First-principles data

Formula, Method, Remark, ΔH_rxn(298 K) [eV]
the reaction Rh(CH2CHCH2)(CO)2(g) + 2 N2O(g) → Rh(s) + CO2(g) + C2H2(g) + 2 CO(g) + 3/2 H2(g) + 2 N2(g), ωB97M-V with measured sublimation enthalpies, this method missed its lab check, -4.00
overall reaction MoF5(g) + (5/2) CH3CH2OH(g) = Mo(s) + (5/2) CH3CHO(g) + 5 HF(g), ωB97M-V with measured sublimation enthalpies, this method missed its lab check, 1.26
reaction Ru(C2H5)Cp(CO)2(g) + 7 NH3(g) → Ru(s) + 7 HCN(g) + 2 CO(g) + 12 H2(g), ωB97M(2) with measured sublimation enthalpies, the same calculation in ωB97M-V missed its lab check, 13.60
the reaction 1/2 AlH3(N(CH3)3)(g) + 1/2 [IrCl3]2(g) → Ir(s) + 1/2 AlCl3(g) + 1/2 N(CH3)3(g) + 3/2 HCl(g), ωB97M(2) with measured sublimation enthalpies, the same calculation in ωB97M-V missed its lab check, -3.40